Calculated properties

| formula | symmetry | system | theory | result |
|---|---|---|---|---|
| double perovskite Ba₂ScSbO₆ | - | conduction-band electrons | r2SCAN+SOC | Seebeck coefficient α for a doping density of 1e+18/cm³ at 600 K -610 μV K⁻¹; Seebeck coefficient α for a doping density of 1e+19/cm³ at 600 K -412 μV K⁻¹; Seebeck coefficient α for a doping density of 1e+20/cm³ at 600 K -221 μV K⁻¹; Seebeck coefficient α for a doping density of 1e+21/cm³ at 600 K -75 μV K⁻¹ |
| Zr3NbC2N2 | R-3m | - | DFT (r2SCAN) | Δ_SC 1.5 meV; relative spread of SC gap values 43 %; London magnetic penetration depth 42 nm; coherence length ξ 61 nm; renormalized Sommerfeld coefficient γ_0(1 + λ_ep) 9.9 mJ/(K² mol of formula units); spin-summed Fermi-level DOS 0.30 per eV per atom |